crystal & space group & case & method & remark & result \\
\hline
polar Pca2₁ phase of Hf0.5Zr0.5O2 with 6.25 cat.% Al and 6.25 cat.% P & - & no applied stress, random alloy modelled by one Hf14Zr14Al2P2O64 SQS, single-domain, axis convention: 1 the longest axis, 3 parallel to P on the fluorite-referenced branch & DFT (PBEsol) & not checked against measurements; functionals disagree widely & substrate-clamped piezoelectric response d33,f along c -1.79 pm/V \\
Mo(PF3)6 on PF3-precovered Mo(110) (1.7 PF3/nm²) & - & supercell area of 1.75 nm² & r2SCAN+rVV10//rev-vdW-DF2 & the same calculation in rev-vdW-DF2 missed its lab check on clean surfaces & surface binding energy of the adsorbate, E_b (negative if bound) -0.82 eV; weakening of adsorption relative to the clean surface (positive if weaker) -0.16 eV \\
GaP & - & O_P–H_i pair, charge +1, spin 1/2, about Cs symmetry, nucleus: P with 4 Ga at 2.34 to 2.36 Å, 2.34 Å from the atom with the most spin & HSE06 hybrid DFT & this charge is never the stable one; the isotropic part lacks core polarization & weakest principal phosphorus-31 hyperfine coupling 30.3 MHz; ³¹P A-tensor principal component of second-largest magnitude 33.4 MHz; ³¹P principal hyperfine coupling constant (largest in magnitude) 69.6 MHz \\
hydroxylated anatase TiO2(001), with 4.7 terminal OH per nm² & - & surface Ti atom (bonded to 6 O; 1.5 Å below the adsorbate-free surface's top heavy atom; one of 2 alike) beside intact adsorbed HfBr4, coverage 0.78 per nm² & r2SCAN ΔSCF on r2SCAN+rVV10 geometries & its lab check passed, but had no case like this; the real surface's full reconstruction is left out; less sure for a transition metal in a compound & initial-state part of BE(Ti 2p3/2) − BE(substrate Ti 2p3/2) -0.57 eV \\
orthorhombic (Pca2_1) HfO2(001) ferroelectric capacitor with C-terminated TaC(111) electrodes at zero bias & - & 8 cation planes thick, rock-salt TaC strained to fit the film, single domain, polarization counted from cubic fluorite & r2SCAN+rVV10 & not checked against measurements; an electrode reconstructed; an interface reacted & internal electric field along the film normal (positive along the polarization) 5.0 MV/cm \\
h-BN & P63/mmc & C on N's site next to O on N's site, at the measured lattice, charge 0, atom: B with 1 C at 1.43 Å, 1 N at 1.43 Å and 1 O at 1.54 Å, 1.4 Å from the defect & r2SCAN meta-GGA & - & ground-state q_Bader(B) 2.09 e; Bader charge difference Δq of B (defective minus pristine crystal) -0.13 e \\
zinc-blende Ge0.5Si0.5 & - & Ir_Si center, ordered model, q = +1, n_def = 1×10²⁰ cm⁻³, without phonon-carrier scattering & HSE06 (partly with r2SCAN force constants) + T-matrix and Boltzmann transport & the same calculation in r2SCAN missed its lab check on dopants that give free carriers; from a small supercell, whose images affect the defect strongly; the real, disordered material conducts heat much less well & κ_L (300 K, defect mass perturbation only) 44.0 W/m-K; LTC at 300 K with the defect modelled solely by changes in interatomic force constants 91.3 W/m-K \\
hexagonal wurtzite Zn0.67Mg0.33O(0001) slab between the Ti-terminated (111) surfaces of two TiC electrodes shorted together & - & 8 cation planes thick, ordered alloy with zigzag chains of the rarer cation, rock-salt TiC strained to fit the film, single domain, at the interface that the polarization points away from & r2SCAN+rVV10 & not checked against measurements; the electrode is strained by up to 6.1%; an interface reacted & 2D density of O(film)···Ti(electrode) close contacts 11.0 per nm²; shortest distance from a film oxygen atom to an electrode titanium atom 1.97 Å; average O(film)–Ti(electrode) bond length 1.97 Å; 2D density of Zn(film)···Ti(electrode) close contacts 22.0 per nm²; shortest distance from a film zinc atom to an electrode titanium atom 3.23 Å; average Zn(film)–Ti(electrode) bond length 3.23 Å \\
aqueous cleavage of the Si-C bond of Si(OH)-CH2 at a corner of the cage Si4(CH2)6, whose other corners bear H (a cluster model of SiC) by water & - & competing associative path, not the lowest found, 3 extra explicit waters, pure water & LC-ωPBE-D3(BJ)/SMD//B3LYP-D4 & this method missed its lab check & effective activation Gibbs energy at 25 °C (maximum rise above the lowest preceding minimum, reactants included) 223.0 kJ mol⁻¹ \\
β-phase Si3N4(0001) with F and NH densities of 6.0 and 6.0 per nm² & - & C atom (bonded to 3 H and Al; one of 3 alike) of intact adsorbed AlMe3, at a coverage of 0.67/nm² & HSE06 ΔSCF on r2SCAN+rVV10 geometries & not checked against measurements; at best metastable, as a reacted form is lower & C 1s binding energy shift relative to C bonded to 3 H and Al in gas-phase trimethylaluminum -1.31 eV \\
4H-SiC & P63mc & La on C's site, 4H polytype, hexagonal (h) C site, charge +2, 1 unpaired electron, La relaxed off the site & r2SCAN + T-matrix & not checked against measurements; the defect's scattering is probably a little low; a charged defect's resonance can depend on the cell's size; leaves out scattering by the defect's spin or reorientation & first (lowest) phonon-scattering resonance frequency, from phase shifts, whether sharp or broad 3.2 THz \\
gaseous FeF2(CO)4 & - & name: tetracarbonyldifluoroiron & r2SCAN-D4//ωB97X-D3(BJ) & not checked against measurements; a ground state's spin is unsure; a species has a lower, looser form & vertical first electron affinity 1.15 eV; AEA with rearrangement upon electron attachment 2.62 eV \\